Computed values

1. FeB-type zirconium monosilicide: GGA-PBE energy of formation -0.94 eV per atom [experiment: formation enthalpy = -37 kcal/mol (FeB type, 298 K)]
2. trigonal In$_{8}$N$_{5}$P$_{3}$ [P3m1, #156]: rSCAN (remark: doubtful: it includes the strain energy of another functional's geometry) energy of formation -0.06 eV per atom
3. rhombohedral Co$_{7}$Mo$_{4}$Ta$_{2}$ [R3m, #160]: PW91 (remark: doubtful: it includes the strain energy of another functional's geometry) energy of formation -0.09 eV per atom
4. orthorhombic AlMgB$_{2}$C$_{2}$ [Pmm2, #25]: GGA-PBEsol energy of formation 0.26 eV per atom
5. trigonal Ga$_{2}$InSbAs$_{2}$ [P3m1, #156]: GGA-PBE energy of formation -0.23 eV per atom
6. cubic MgIr$_{3}$N [Pm-3m, #221]: GGA-PBE energy of formation 0.26 eV per atom
7. tetragonal ordered Zr$_{0.5}$Ti$_{0.5}$O$_{2}$ [I-4m2, #119]: r2SCAN+rVV10 energy of formation -3.56 eV per atom [experiment: ZrTiO4 (Pbcn): formation enthalpy = -2024.1 kJ/mol (298 K)]
8. tetragonal MnTiSr$_{2}$O$_{6}$ [P4/mmm, #123]: GGA-PBE (remark: not the ground state; doubtful: it includes the strain energy of another functional's geometry) energy of formation -2.65 eV per atom